SrSi2 (P4132) by PBE0 → structural energy difference relative to the P4332 form 0.00 meV/atom